Calculated properties

Q: What does HSE06 give for a pair made of Hf at the Al position and Hf at the Al position in AlN (charge 0, spin 1, about Cs symmetry, nucleus: Al with 4 N at 1.85 to 1.90 Å, 3.03 Å from the atom with the most spin) (remark: the ground state is unsure; the isotropic part lacks core polarization)?
A: The a_iso(²⁷Al) is 7.35 MHz and the ²⁷Al dipolar hyperfine coupling b (A∥ = a_iso + 2b) is -0.52 MHz.